1. monoclinic NaAu(SO4)2 in P2_1/c, n-type carriers: HSE06 with spin–orbit coupling (remark: The electrons are so heavy that they may hop rather than move in bands, which the calculation assumes) highest power factor normalised by the relaxation time at 300 K 5.9 ×10¹⁰ W/(m K² s), highest power factor normalised by the relaxation time at 600 K 4.2 ×10¹⁰ W/(m K² s), highest power factor normalised by the relaxation time at 900 K 3.0 ×10¹⁰ W/(m K² s)
2. trigonal Ba3Te2S in P-3m1, holes in the valence band: r²SCAN with spin–orbit coupling Seebeck coefficient S at T = 900 K and doping concentration 1e+18 cm⁻³ 638 uV/K, Seebeck coefficient S at T = 900 K and doping concentration 1e+19 cm⁻³ 441 uV/K, Seebeck coefficient S at T = 900 K and doping concentration 1e+20 cm⁻³ 256 uV/K, Seebeck coefficient S at T = 900 K and doping concentration 1e+21 cm⁻³ 124 uV/K
3. trigonal La3Te2S in P-3m1: r2SCAN median phonon energy weighted by contribution to the resistivity at 77 K 9.5 meV
4. hexagonal CaY4Si3O13 in P6_3: r2SCAN low-frequency dielectric constant 16.2
5. monoclinic TiGe2O6 in C2/c: r2SCAN (remark: without LO-TO splitting) highest-frequency Γ mode without LO–TO splitting 981 cm-1
6. orthorhombic Mg3NiO4 in Cmmm, at 600 K: r²SCAN+U κL along a 15 W m-1 K-1, κ_lat (b axis) 13 W m-1 K-1, c-axis lattice thermal conductivity 16 W m-1 K-1
7. half-Heusler YNiSb: r2SCAN ω_max 211 cm-1, highest longitudinal-optic mode frequency at the Brillouin zone centre 210 cm-1, average phonon frequency 151 cm-1, Debye temperature from the first moment of the phonon density of states 289 K, max. phononic bandgap width 7 cm-1, ZPVE 28.0 meV atom⁻¹
8. orthorhombic BaLaAgSe2S in Cmcm: r²SCAN+rVV10 square root of the per-axis mean-square displacement (MSD) of Ag at 298 K 0.118 Å, square root of the per-axis mean-square displacement (MSD) of Ba at 298 K 0.110 Å, square root of the per-axis mean-square displacement (MSD) of La at 298 K 0.089 Å, square root of the per-axis mean-square displacement (MSD) of Se at 298 K 0.100 Å, square root of the per-axis mean-square displacement (MSD) of S at 298 K 0.095 Å
9. cubic AgAlCr4Se8 in F-43m: r2SCAN specific isochoric heat capacity cv at T = 298 K 0.333 J g⁻¹ K⁻¹
10. Sb2Si3O9 in P63/m, at 300 K: r²SCAN+rVV10 lattice component of thermal conductivity (κl) 2.5 W m-1 K-1, isotopically pure lattice thermal conductivity 2.6 W m-1 K-1, κph with boundary scattering for 100 nm grains 1.8 W m-1 K-1, thermal diffusivity of the lattice 1.2 mm²/s, CV/V 2.06 MJ/(m³ K), heat-capacity-weighted phonon–phonon linewidth in per cent of frequency 2.8
11. orthorhombic Bi2Ga2Al2O9 in Pbam: HSE06 optical dielectric constant 3.98, index of refraction 1.99, double refraction 0.075, reflectance in the transparent region below the gap 0.110, αe 22.1 Å³ per formula unit
12. orthorhombic Mg2HgS3 in Fdd2, holes in the valence band: r²SCAN with spin–orbit coupling highest power factor normalised by the relaxation time at 300 K 11 ×10¹⁰ W/(m K² s), highest power factor normalised by the relaxation time at 600 K 24 ×10¹⁰ W/(m K² s), highest power factor normalised by the relaxation time at 900 K 29 ×10¹⁰ W/(m K² s)
13. orthorhombic Cu3Ge: r2SCAN square root of the per-axis mean-square displacement (MSD) of Cu at 0 K 0.046 Å, square root of the per-axis mean-square displacement (MSD) of Ge at 0 K 0.041 Å
14. tetragonal Zr2FePtSb2 in I-42d, at 600 K: r2SCAN frequency ω at which the normalized cumulative κL reaches 50% 63 cm-1, frequency ω at which the normalized cumulative κL reaches 90% 159 cm-1
15. rhombohedral KCrF6 in R-3: r²SCAN+U (remark: has imaginary modes; without LO-TO splitting) highest-frequency Γ mode without LO–TO splitting 662 cm-1
16. spinel MnSc2Se4: r²SCAN and PBEsol+U position of the strongest infrared absorption band 188 cm-1, intensity of the strongest IR band 1681 km/mol, sum of IR intensities 3133 km/mol, maximum polar LO phonon wavenumber 298 cm-1